DFT results

We ran DFT-HSE06 on KHf3V8O24 in P1 and found that its site magnetic moment (max.) is 0.72 Bohr magnetons and its saturation magnetization is 0.11 T. We ran DFT-r2SCAN on L12 Al<sub>3</sub>U and found that its site magnetic moment (max.) is 2.31 Bohr magnetons, its saturation magnetization is 0.00 T, its abs((N_↑ − N_↓)/(N_↑ + N_↓)) at E<sub>F</sub> is 0.00 % and its E(lowest non-FM order) − E(FM) is -150 meV per magnetic atom.